PET-OMat-S (machine-learned potential) gives Ta4CoFe3 (P4/mmm) an elastic constant C44 of 64.88 GPa, a Poisson's ratio (Hill average) of 0.365, a longitudinal speed of sound in a polycrystal of 4.612 km/s, a transverse speed of sound in a polycrystal of 2.129 km/s and an elastic Debye temperature of 293.4 K.

EAM (force field) predicts that Ti2Al3Co3 (R-3m) has an elastic constant C44 of 39.80 GPa, a Poisson's ratio (Hill average) of 0.345, a longitudinal speed of sound in a polycrystal of 6.030 km/s, a transverse speed of sound in a polycrystal of 2.934 km/s and an elastic Debye temperature of 401.1 K.